Simulation summary

Task: estimate the GFN1-xTB (tight binding) result for ordered AlAs0.5P0.5 [No. 156] ((10-10) biaxial strain, ε = +1.5%).
Answer: strain energy per atom 3.827 meV per atom and avg. in-plane stress (+ = tension) 1.873 GPa

Task: estimate the DFT-PBEsol result for ordered Sc0.5Al0.5N [No. 156].
Answer: calculated band-gap energy 3.04 eV

Task: estimate the rev-vdW-DF2 result for GeBi2Sb2I2 [No. 166] ((0001) biaxial strain, ε = -1.6%).
Answer: atomic volume 32.9 Å³ per atom

Task: estimate the DFT (r2SCAN) result for Rb2CaH4 [I4/mmm].
Answer: hole effective mass (harmonic mean over directions) 1.692 m₀

Q: What does EAM (force field) give for Mo6Cu7 [No. 166] ((0001) plane strained biaxially by +3%, remaining dimensions unchanged)?
A: The strain energy per atom is 32.09 meV per atom and the avg. in-plane stress (+ = tension) is 11.68 GPa.

Q: What does r²SCAN+D3(BJ) give for CaTl2Si2 [No. 99] (remark: doubtful)?
A: The D(E) averaged from about 0.2 eV below to about 0.2 eV above EF is 0.213 states/eV per atom.

Task: estimate the DFT (r2SCAN) result for ordered Ta0.5Nb0.5C [No. 12].
Answer: D(E) averaged from about 0.2 eV below to about 0.2 eV above EF 0.340 states/eV per atom

Task: estimate the SevenNet-l3i5 (machine-learned potential) result for Sc2ZnSn [No. 123] (remark: doubtful: it relaxed to a cell whose proportions differ from the given one's by over 8%).
Answer: compression modulus 66 GPa

Task: estimate the MACE-MPA-0 (machine-learned potential) result for ordered Co2Ge0.5Si0.5 [No. 187].
Answer: atomic volume 11.3 Å³ per atom

Q: What does DFT (LDA) give for CoNiGeSi [No. 26]?
A: The maximum first-shell Ni–neighbour separation r_max is 2.740 angstrom.

Task: estimate the PBE0 result for Zr2HfSiO8 [Cmm2].
Answer: calculated minimum direct energy gap 4.908 eV

Q: What does optB88-vdW give for 1T-platinum diselenide (-2% strain applied along the [1-100] axis) (remark: doubtful: it relaxed to a cell whose proportions differ from the given one's by over 8%)?
A: The D(E) averaged from about 0.2 eV below to about 0.2 eV above EF is 0.161 states/eV per atom, the strain energy per atom is 3.055 meV per atom and the σ_uniaxial (tensile > 0) is -2.273 GPa.